Q: What does scalar-relativistic r²SCAN give for a neutral F atom interacting with a neutral Sb atom in vacuum (lowest electronic state found, positive if the Sb end is positive)?
A: The dipole moment at R = 0.5 Å is -1.67 D, the dipole moment at R = 0.6 Å is -0.62 D, the dipole moment at R = 0.7 Å is -1.27 D, the dipole moment at R = 0.8 Å is -1.90 D, the dipole moment at R = 0.9 Å is -3.32 D and the dipole moment at R = 1 Å is -3.44 D.

Q: What does binary-encounter-Bethe (BEB) theory on Hartree-Fock orbitals with an ωB97M-V threshold give for gaseous BH2(NCO) (name: (isocyanato)borane) (remark: not checked against measurements)?
A: The σ_ion (total, electron impact, 12 eV) is 0.0898 Å², the σ_ion (total, electron impact, 15 eV) is 0.477 Å², the σ_ion (total, electron impact, 20 eV) is 1.58 Å², the σ_ion (total, electron impact, 30 eV) is 3.71 Å², the σ_ion (total, electron impact, 50 eV) is 5.70 Å² and the σ_ion (total, electron impact, 70 eV) is 6.32 Å².

Task: estimate the r²SCAN result for a Zn atom (neighbours O at 1.93, 2.02, 2.10, 2.10 and 2.21 Å; nearest metal Zn at 2.67 Å) in non-crystalline In–Ga–Zn oxide with [In]:[Ga]:[Zn] = 2:2:1 (defect-free, quenched sample 4) (remark: not checked against measurements; a learned potential made the glass).
Answer: Zn 1s BE shift (initial state only) vs. mean Zn BE of the defect-free film 0.01 eV

Task: estimate the harmonic transition-state theory on r²SCAN+rVV10//rev-vdW-DF2 result for Ru(CH2C(CH)CH2)(CO)3(a) → Ru(CO)3(a) + CH2C(CH)CH2(a) on ruthenium (0001) (remark: the same calculation in rev-vdW-DF2 missed its lab check on barriers; a ligand is bound by another atom than usual; only an estimate, as no saddle converged).
Answer: lg(k_fwd/s⁻¹) at 200 °C 7.0, lg(k_fwd/s⁻¹) at 300 °C 8.2 and lg(k_fwd/s⁻¹) at 400 °C 9.0

Task: estimate the G0W0@r²SCAN + r²SCAN relaxation energies result for Ti at the Hf position (Ti(Hf)) in ordered Hf0.5Zr0.5O2 [P-1] (an ordered alloy) (remark: less sure for a partly filled d or f shell; the host's gap may be too narrow; not converged with the cell's size; not checked against measurements).
Answer: (−1/0) thermodynamic transition level above the valence band edge 3.94 eV

Q: What does r²SCAN-D4//ωB97X-D3(BJ) give for the gas-phase proton-transfer reaction SiF4 + N2H4 → SiF3NHNH2 + HF (remark: the same calculation in ωB97M-V missed its lab check on activation energies)?
A: The ΔH‡ (298 K, singlet path, vs. separated reactants) is 88.4 kJ mol⁻¹.

Q: What does ωB97M-V//PBE0-D3(BJ) give for the gas-phase reaction MoOBr3 → MoBr3 + O (remark: not checked against measurements)?
A: The DH_298 (bond dissociation enthalpy) is 569.3 kJ mol⁻¹, the reaction Gibbs free energy at 298 K and 1 bar is 530 kJ mol⁻¹, the reaction Gibbs free energy at 500 K and 1 bar is 504 kJ mol⁻¹ and the reaction Gibbs free energy at 700 K and 1 bar is 477 kJ mol⁻¹.

Q: What does scalar-relativistic r²SCAN give for a neutral F atom interacting with a neutral Fe atom in vacuum (lowest electronic state found, head-on collision, by centre-of-mass energy) (remark: not checked against measurements)?
A: The apsis of the collision at 1000 eV is 0.3916 Å and the apsis of the collision at 3000 eV is 0.2454 Å.

Task: estimate the PBEsol on r²SCAN geometries result for an Sn atom inserted into amorphous AlN (mean over cells' lowest sites) (remark: not checked against measurements; a learned potential made the glass; a charge between them is left out, as it didn't stay on the guest).
Answer: (+2/+4) thermodynamic transition level above the valence band edge 0.09 eV

Task: estimate the harmonic transition-state theory on rev-vdW-DF2 result for the splitting of Al(CH3)3* into Al(CH3)2* and CH3* on the aluminum-terminated (001) face of theta-CuAl2 already bearing 1.6 acetylacetonate groups per square nanometer (1.83 nm² cell, acac: acetylacetonate) (remark: this method missed its lab check on clean surfaces' barriers; may be too fast, as any rise to the separated fragments isn't counted).
Answer: log10 of the reactive sticking coefficient at 300 °C, neglecting site blocking by the layer -0.4

Q: What does r²SCAN+rVV10 give for a free-standing (001) film of 6 cation layers cut from polar orthorhombic (Pca21) HfO2 (polar axis c, 1×2 cell, with 2 × (OH⁻ added on the positive face and H⁺ added on the negative face), doped with 2 La for Hf and 1 O vacancy per 52 Å² cell, dopants in the outermost cation layer at the polarization's positive face) (remark: not checked against measurements; sensitive to the arrangement of H; the k-mesh can miss a band edge)?
A: The ionization potential (IP) on the positive-polarization side is 6.10 eV, the E_vac − E_VBM at the negative polar surface is 5.37 eV, the χ (P⁺ surface) is 2.38 eV, the electron affinity χ of the negatively poled surface is 1.65 eV and the computed bandgap (counting any surface states) is 3.72 eV.

Task: estimate the r²SCAN result for NiAl [Pm-3m] (in biaxial tension in (110), equal strains in the plane, free along its normal).
Answer: energy relative to the unstrained crystal at 0.8% in-plane biaxial strain 1.6 meV atom⁻¹, energy relative to the unstrained crystal at 2% in-plane biaxial strain 9.8 meV atom⁻¹, energy relative to the unstrained crystal at 4% in-plane biaxial strain 36.8 meV atom⁻¹, energy relative to the unstrained crystal at 6% in-plane biaxial strain 77.4 meV atom⁻¹, energy relative to the unstrained crystal at 8% in-plane biaxial strain 128.1 meV atom⁻¹ and energy relative to the unstrained crystal at 10% in-plane biaxial strain 185.6 meV atom⁻¹

Q: What does PBEsol (partly with r²SCAN force constants) + T-matrix and Boltzmann transport give for Ti at the Zn position (Ti(Zn)) in ZnInGaO4 [R3m] (ordered model, charge +2, no free-carrier scattering, 1e20 defects/cm³) (remark: the same calculation in r2SCAN missed its lab check on dopants that give free carriers; the defect's scattering is probably a little low; the real, disordered material conducts heat much less well)?
A: The mean defect scattering rate of 0.5 THz phonons is 0.020 ns⁻¹, the mean defect scattering rate of 1 THz phonons is 0.33 ns⁻¹, the mean defect scattering rate of 1.5 THz phonons is 2.1 ns⁻¹, the mean defect scattering rate of 2 THz phonons is 19 ns⁻¹, the mean defect scattering rate of 3 THz phonons is 33 ns⁻¹ and the mean defect scattering rate of 4 THz phonons is 55 ns⁻¹.

Q: What does scalar-relativistic r²SCAN give for a neutral Tc atom interacting with a neutral Hf atom in vacuum (lowest electronic state found, positive if the Hf end is positive)?
A: The dipole moment at R = 0.35 Å is -1.03 D, the dipole moment at R = 0.4 Å is 1.17 D, the dipole moment at R = 0.45 Å is -0.80 D, the dipole moment at R = 0.5 Å is 1.81 D, the dipole moment at R = 0.6 Å is -1.49 D and the dipole moment at R = 0.7 Å is -1.08 D.

Task: estimate the ωB97X-D3(BJ) result for the transition state of the gas-phase oxidative addition Rh(EtCp) + NH3 → RhH(EtCp)(NH2) (triplet path).
Answer: r(N–H) for the bond being broken 1.56 Å, MBO of the breaking N–H bond 0.39, length of the forming Rh–N bond 2.00 Å, Mayer bond order of the forming Rh-N bond 0.66, length of the forming Rh–H bond 1.60 Å and Mayer bond order of the forming Rh-H bond 0.60

Task: estimate the ωB97M-V//ωB97X-D3(BJ) result for the gas-phase dissociative electron attachment e⁻ + BH2(NEt2) → BH(NEt2) + H⁻ (remark: not checked against measurements).
Answer: Eth (thermochemical, 0 K) 3.81 eV

Task: estimate the PBEsol (partly with r²SCAN force constants) + T-matrix and Boltzmann transport result for Cu at the Mg position (Cu(Mg)) in periclase (MgO) (charge -1, no free-carrier scattering, 1e20 defects/cm³) (remark: the same calculation in r2SCAN missed its lab check on dopants that give free carriers).
Answer: κL (300 K, defect mass perturbation only) 46.3 W/m-K

Q: What does optB88-vdW//rev-vdW-DF2 give for MoOCl4 adsorbed on Mo(110) precovered with 14.3 Zn per nm² (1.12 nm² cell) (remark: the same calculation in rev-vdW-DF2 missed its lab check on clean surfaces)?
A: The adsorption energy (negative values indicate binding) is -2.62 eV.

Task: estimate the transition-state theory on r²SCAN+rVV10 result for tetrakis(dimethylamido)hafnium adsorbed on a full inhibitor layer of butanoic acid (bound by nPrCOOH + NH2* → C4H7O2* + NH3; 4.3 per nm²), less one molecule per cell, on a-Si3N4 slab terminated by NH2 (4.3 nm⁻²) and NH (4.3 nm⁻²) (1.16 nm² cell, gas at 10 Pa) (remark: not checked against measurements; one patch of a glass that a learned potential made; the slab has a lower form; with estimated vibrations).
Answer: log10(θ) at adsorption-desorption equilibrium for the intact molecule, 250 °C, reactions ignored -8.6

Task: estimate the harmonic transition-state theory on optB88-vdW//rev-vdW-DF2 result for the reaction AlBrI* → AlBr* + I* on Al-terminated γ-TiAl(110) (remark: the same calculation in rev-vdW-DF2 missed its lab check on barriers).
Answer: lg(k_fwd/s⁻¹) at 200 °C 10.2, lg(k_fwd/s⁻¹) at 300 °C 10.6, lg(k_fwd/s⁻¹) at 400 °C 10.9 and common logarithm of the rate constant of the back reaction in s⁻¹ per site, at 300 °C and unit coverages 11.8

Task: estimate the ωB97X-D3(BJ) result for the product complex of the gas-phase silylation Ti(N(CH3)2)2Cl2 + SiH4 → Ti(N(CH3)2)(SiH3)Cl2 + HN(CH3)2 (singlet).
Answer: entropy relative to the separated reactants at 298 K and 1 bar -155.4 J/(mol K) and Hirshfeld charge of the first reactant fragment 0.00 e

Task: estimate the PBEsol ΔSCF on r²SCAN+rVV10 geometries result for a surface O atom (bonded to H and Hf, and to Zr of the adsorbate; 0.1 Å above the adsorbate-free surface's top heavy atom) beside the adsorbed product of the step O-H* + ZrCl4 → O-ZrCl3* + HCl on (-111)-oriented monoclinic HfO2 after surface hydroxylation (2.3 × 10¹⁴ terminal and 2.3 × 10¹⁴ bridging OH groups/cm²) (coverage 0.76 per nm²) (remark: its lab check passed, but had no case like this; the product may have lower forms).
Answer: O 1s binding energy (referenced to the vacuum level of the adsorbate-free surface, calibrated to one measured line) 537.12 eV and EB(O 1s) − EB(substrate O 1s) 1.78 eV

Task: estimate the r²SCAN result for an O atom (bonded to 1 In, 2 Ga and 1 Zn at 1.83 to 2.27 Å) in non-crystalline In–Ga–Zn oxide with [In]:[Ga]:[Zn] = 2:1:1 (defect-free, quenched sample 3) (remark: such values missed their lab check; a learned potential made the glass; the sign means little, as η is near 1).
Answer: ¹⁷O C_Q -3.49 MHz and EFG asymmetry parameter η 0.94

Task: estimate the r²SCAN result for an In atom (bonded to 5 O; 3.98 Å from the defect) at an O vacancy (charge +2; the missing O was bonded to 2 In and 2 Zn; nearest metals Zn at 2.5 Å, Zn at 2.5 Å, In at 2.5 Å, In at 3.0 Å and Zn at 3.1 Å) in non-crystalline In–Ga–Zn oxide with [In]:[Ga]:[Zn] = 2:1:3 (remark: not checked against measurements; a learned potential made the glass; without the cell's charged background, about 0.2 eV higher per unit of positive charge; with the core hole its sign may differ).
Answer: In 1s BE shift (initial state only) vs. mean In BE of the defect-free film 0.22 eV and In 1s binding energy shift in the initial-state approximation, relative to the same atom without the defect -0.08 eV